DFT results

gaseous Hf(OMe)4(AsH3) (name: (arsine)tetramethoxohafnium) was studied in r²SCAN-D4//ωB97X-D3(BJ) (remark: not checked against measurements), where its vertical ionisation energy (VIE) equals 8.29 eV, its adiabatic ionization energy (rearranged cation) equals 7.24 eV, its adiabatic electron affinity including structural rearrangement of the anion equals 0.26 eV and its vertical detachment energy of the rearranged anion equals 2.57 eV.
Within PBE0-D3(BJ)//ωB97X-D3(BJ), gaseous AuMe(PMe3) (name: methyl(trimethylphosphine)gold) (remark: not checked against measurements) is found to have a vertical ionisation energy (VIE) of 8.06 eV and an ionization energy (adiabatic) of 7.64 eV.